Simulation summary

crystal, space group, system, method, remark, formation energy [eV]
zincblende CHf, -, "neutral vacancy on the C sublattice (V_C), C-rich case, periodic cell with 32 atoms", SevenNet-l3i5 (machine-learned potential), -, 1.23
Pt5SiTl, P4/mmm, "neutral Pt self-interstitial (Pt_i), biaxially strained by +2.25% in the (001) plane (ordered-cell indices), supercell of 28 atoms, chemical potentials of the pure elements", GGA-PBEsol, -, 1.22
Ir2O8TiW, Immm, "neutral vacancy on the O sublattice (V_O) (next to 2 Ir and 1 W), 24-atom supercell, elemental reference states", GGA-PBEsol, -, 4.05
Mg4GeSiO8, P3m1, "neutral Si interstitial, 28-atom cell, from the pure elements", SevenNet-l3i5 (machine-learned potential), -, 3.03
WTi3Si4, Pmm2, "neutral Si-on-W antisite, 32-atom cell, from the pure elements", LDA, doubtful: it includes the strain energy of another functional's geometry, 0.57
GeN8Si4Sn, Pm, "neutral vacancy on the N sublattice (V_N) (site 6 of 8), 28-atom supercell, elemental reference states", r²SCAN, doubtful: it includes the strain energy of another functional's geometry, 5.74
GeSbZr, P4/nmm, "neutral vacancy on the Zr sublattice (V_Zr), 24-atom supercell, elemental reference states", PW91, doubtful: it includes the strain energy of another functional's geometry, 3.57
A-La2O3, -, "neutral vacancy on the La sublattice (V_La), La-rich case, periodic cell with 30 atoms", PET-OMat-S (machine-learned potential), -, 11.90
Cu2SO4, Fddd, "neutral O vacancy, 28-atom cell, from the pure elements", rVV10, -, 2.50
CHfNZr, R3m, "neutral H at an interstitial site (H_i), 28-atom supercell, elemental reference states", MACE-MPA-0 (machine-learned potential), -, 1.03
defect chalcopyrite HgGa2Se4, I-4, "neutral Se-on-Ga antisite (site 2 of 2), 35-atom cell, from the pure elements", LDA, doubtful: it includes the strain energy of another functional's geometry, 3.05
Si8CGe7, P1, "neutral Si-on-Ge antisite (site 2 of 4), 32-atom cell, from the pure elements", GGA-PBEsol, -, -0.02
Al7GaN6P2, P1, "neutral vacancy on the N sublattice (V_N) (site 5 of 6), 32-atom supercell, elemental reference states", GGA-PBE, -, 3.60
GeSb2Se2Te2, R3m, "neutral vacancy on the Sb sublattice (V_Sb) (site 2 of 2), 28-atom supercell, elemental reference states", GGA-PBE, doubtful: it includes the strain energy of another functional's geometry, 1.04
rocksalt AsSc, -, "neutral As self-interstitial (As_i), As-rich case, periodic cell with 32 atoms", r²SCAN, doubtful: it includes the strain energy of another functional's geometry, 5.16
CdHgSe2, R3m, "neutral Se-on-Hg antisite, 28-atom cell, from the pure elements", WC, doubtful: it includes the strain energy of another functional's geometry, 1.81